a shorted capacitor of polar (Pca21) ZrO2 (001) between Ag(111) electrodes, 8 cation planes thick, fcc Ag strained to fit the film, abrupt single-domain model, polarization counted from cubic fluorite
functional: TASK on r²SCAN+rVV10 geometries
remark: not checked against measurements; the electrode is strained by up to 5.3%
electric field in the film perpendicular to the interfaces (positive in the polarisation direction): -0.4 MV/cm

gaseous Mo(EtCp)(NO), name: (ethylcyclopentadienyl)(nitrosyl)molybdenum
functional: ωB97M-V//ωB97X-D3(BJ)
remark: not checked against measurements; a ground state's spin is unsure
electron affinity at the fixed neutral geometry: 1.02 eV
adiabatic electron affinity (EA_a): 1.29 eV

SiH₃SiH₂* → SiH₃* + SiH₂* on Si-terminated PtSi(011) (b < a < c)
functional: harmonic transition-state theory on r²SCAN+rVV10//rev-vdW-DF2
remark: the same calculation in rev-vdW-DF2 missed its lab check on barriers
log10(k_f/s⁻¹) at 200 °C: 4.4
log10(k_f/s⁻¹) at 300 °C: 5.8
log10(k_f/s⁻¹) at 400 °C: 6.8
common logarithm of the rate constant of the back reaction in s⁻¹ per site, at 300 °C and unit coverages: 1.4

Rh(211): C₂H₂* → 2 CH*
functional: rev-vdW-DF2
remark: a much lower path may exist
d_TS(C–C) of the breaking bond: 2.31 angstrom
absolute value of the transition-state imaginary frequency, frozen slab: 213 cm^-1
net Bader charge of the adsorbate at the transition state: -0.49 e
zero-point energy correction to the forward activation energy: -0.07 eV

clean C54-TiSi₂(001) surface, acetic acid adsorbed, 1.57 nm² periodic slab, gas held at 10 Pa
functional: transition-state theory on optB88-vdW//r²SCAN+rVV10
remark: not checked against measurements; includes a rearrangement of the surface; the slab has a lower form
log10 of the equilibrium fractional coverage of the molecular (non-dissociated) precursor state at 250 °C, ignoring its reactions: 0.0

unimolecular decomposition AlH₃⁻ → H + AlH₂⁻ in vacuum
functional: ωB97M-V//ωB97X-D3(BJ)
remark: not checked against measurements
ΔE_diss(0 K): 2.79 eV

IGZO [P2/m], O–Sn defect pair (Oᵢ–Sn_In), Ga and Zn ordered in rows, charge +1, C1 symmetry, local vibrational mode: the only one, mainly a stretch of O-O
functional: r2SCAN
remark: its lab check passed, but had no case like this; the structure may be metastable in r2SCAN
ω_harm: 999 cm^-1
¹⁸O-labelled mode wavenumber in the harmonic approximation (label replacing the ¹⁶O of the defect): 973 cm^-1
harmonic vibrational frequency with one ¹⁶O atom 1.44 Å from the defect's O replaced by ¹⁸O: 968 cm^-1

clean (110) surface of molybdenum, Ga atom (bonded to 3 C, and to 3 Mo of the surface) of intact adsorbed GaEt3, adsorption density 0.89 nm⁻²
functional: r²SCAN ΔSCF on r²SCAN+rVV10 geometries
remark: its lab check passed, but had no case like this; its calibration, in a metal, may not carry over; at best metastable, as a reacted form is lower
binding energy of the Ga 2p3/2 photoemission line (zero at the Fermi level, calibrated using one measured line): 1116.01 eV